First-principles data

Cs3S10Sc3Ti2(100) slab (Cm)
functional: r²SCAN+rVV10
E_surf: 0.41 J/m²

Ti4Co2Pd3Sn4 (P42/nmc), (102) surface
functional: r2SCAN
E_surf: 1.66 J/m²

BiLa3S3(11-20) slab (R3c)
functional: r²SCAN+rVV10
E_surf: 1.01 J/m²

MnCo2As (I-4m2), (103) surface
functional: r2SCAN
E_surf: 1.03 J/m²

V2(CN2)N2 (Cmc21), (010) surface
functional: r2SCAN
E_surf: 0.57 J/m²

As7Ge4SbZn4(311) slab (F-43m)
functional: r2SCAN
E_surf: 0.51 J/m²

BiCdNa3O(110) slab (Cmcm)
functional: r²SCAN+rVV10
E_surf: 0.48 J/m²

YPd4Ga3 (R3), (11-20) surface
functional: r2SCAN
E_surf: 1.28 J/m²

Mn3CuGa2 (P-3m1), (10-12) surface
functional: r2SCAN
E_surf: 1.25 J/m²

As14Cs8FO3V(011) slab (P1)
functional: r²SCAN+rVV10
remark: perhaps lowered by a distortion
E_surf: 0.19 J/m²

C14 Laves phase Fe2Nb(11-20) slab (P6_3/mmc)
functional: r2SCAN
E_surf: 2.72 J/m²

CoFe2P2W(120) slab (Pmn2_1)
functional: r2SCAN
E_surf: 1.68 J/m²

ScCr2W2O3F9 (R32), (11-23) surface
functional: r²SCAN+U
remark: perhaps lowered by a distortion
E_surf: 0.98 J/m²

CCl3Cs4N(011) slab (Aem2)
functional: r2SCAN
E_surf: 0.17 J/m²

FePd2Ga7 (I4/mmm), (101) surface
functional: r2SCAN
E_surf: 1.02 J/m²

OSZr(001) slab (Pnma)
functional: r2SCAN
E_surf: 0.43 J/m²